Computed values

Sr4NiPt (R-3m); DFT-PBEsol; mass per unit volume: 4.67 g/cc; N(EF): 0.36 per eV per atom
KAs4O6Cl (P6/mmm); r²SCAN+rVV10; mass per unit volume: 3.76 g/cc; energy relative to competing phases: -12 meV/atom; cohesion energy: 4.11 eV/atom
ordered Hf0.2Zr0.8C (I4/m); DFT (r2SCAN); mass per unit volume: 7.73 g/cc; energy relative to competing phases: 2 meV/atom; cohesion energy: 7.74 eV/atom; N(EF): 0.13 per eV per atom
MoO3·H2O (P1); r²SCAN+D4; mass per unit volume: 3.77 g/cc; energy relative to competing phases: -3 meV/atom; vs observed: H2MoO4 (phase not stated): density 3.112 g/cm³
Li3Cu2Al (P-3m1); DFT (r2SCAN); mass per unit volume: 3.54 g/cc; energy relative to competing phases: 22 meV/atom; cohesion energy: 2.80 eV/atom; N(EF): 0.33 per eV per atom
Li2FeTcO6 (R-3); r²SCAN+U; mass per unit volume: 4.47 g/cc; energy relative to competing phases: 146 meV/atom
TiNbCN (R3m); DFT (r2SCAN); mass per unit volume: 6.64 g/cc; cohesion energy: 7.10 eV/atom; N(EF): 0.335 per eV per atom
Nb3Ru (P4/mmm); DFT (r2SCAN); mass per unit volume: 9.44 g/cc; energy relative to competing phases: -23 meV/atom; cohesion energy: 6.65 eV/atom; N(EF): 0.47 per eV per atom
Ca2CdP2 (Cmc21); DFT (r2SCAN); mass per unit volume: 3.56 g/cc; energy relative to competing phases: -49 meV/atom; cohesion energy: 3.49 eV/atom
PbYCuSe3 (Cmcm); DFT (r2SCAN); mass per unit volume: 6.80 g/cc; energy relative to competing phases: -6 meV/atom; cohesion energy: 4.26 eV/atom; vs observed: PbYCuSe3 (orthorhombic): density 6.9279 g/cm³ (calculated from lattice parameters, X-ray)
OsSbS (P21/c); DFT (r2SCAN); mass per unit volume: 10.21 g/cc; energy relative to competing phases: -56 meV/atom; cohesion energy: 4.87 eV/atom; vs observed: density 10.35 g/cm³ (arsenopyrite type, 298 K, X-ray density)
NaCaP (P4/nmm); DFT (r2SCAN); mass per unit volume: 2.27 g/cc; cohesion energy: 3.14 eV/atom
ZrAl2Si (I4/mmm); DFT (r2SCAN); mass per unit volume: 4.32 g/cc; energy relative to competing phases: 43 meV/atom; cohesion energy: 4.86 eV/atom; N(EF): 0.41 per eV per atom
Sr6N3HI2 (P-3m1); r²SCAN+rVV10; mass per unit volume: 4.71 g/cc; energy relative to competing phases: 9 meV/atom; cohesion energy: 3.77 eV/atom
ZrNi2Zn (Fm-3m); DFT (r2SCAN); mass per unit volume: 8.22 g/cc; cohesion energy: 4.51 eV/atom; N(EF): 0.65 per eV per atom
SrRu2P2 (I4/mmm); DFT (r2SCAN); mass per unit volume: 6.33 g/cc; energy relative to competing phases: -217 meV/atom; N(EF): 0.31 per eV per atom
YPt2In (P63/mmc); DFT-PBEsol; mass per unit volume: 12.50 g/cc; N(EF): 0.58 per eV per atom
LiTc2B2 (P4/mbm); DFT (r2SCAN); mass per unit volume: 7.67 g/cc; energy relative to competing phases: -76 meV/atom; cohesion energy: 5.70 eV/atom; N(EF): 0.42 per eV per atom
CsAgCl2 (Cmcm); DFT (r2SCAN); mass per unit volume: 4.30 g/cc; energy relative to competing phases: -4 meV/atom; cohesion energy: 3.01 eV/atom
KYCdTe3 (P63mc); r²SCAN+rVV10; mass per unit volume: 4.93 g/cc; energy relative to competing phases: 25 meV/atom; cohesion energy: 3.61 eV/atom
MoAs2Te2 (P3m1); r²SCAN+rVV10; mass per unit volume: 6.44 g/cc; cohesion energy: 3.60 eV/atom
Ca2HgN (P-3m1); r²SCAN+rVV10; mass per unit volume: 5.73 g/cc; energy relative to competing phases: 24 meV/atom; cohesion energy: 3.32 eV/atom; N(EF): 0.39 per eV per atom
TiCoRhBe (F-43m); DFT (r2SCAN); mass per unit volume: 7.72 g/cc; energy relative to competing phases: 30 meV/atom; cohesion energy: 5.24 eV/atom; N(EF): 0.09 per eV per atom
Na2Pd3S4 (Fmmm); r²SCAN+rVV10; mass per unit volume: 4.51 g/cc; cohesion energy: 3.77 eV/atom